Computed values

GeSSe (space group P3m1) by rVV10 -> min. optical phonon freq. at Γ (imag. as negative) 20.19 cm-1
Cs2CaH2F2 (space group I4/mmm), at 2 GPa by PBEsol -> min. optical phonon freq. at Γ (imag. as negative) 54.79 cm-1, direction-averaged optical dielectric constant 3.007, directionally averaged long-wavelength refractive index 1.734, linear birefringence (e-ray index minus o-ray index) -0.016
NbSi (space group Pnma) by PBEsol -> min. optical phonon freq. at Γ (imag. as negative) 132.5 cm-1
Ga5P3Sb2 (space group R3m) by PET-OMat-S (machine-learned potential) -> min. optical phonon freq. at Γ (imag. as negative) 34.98 cm-1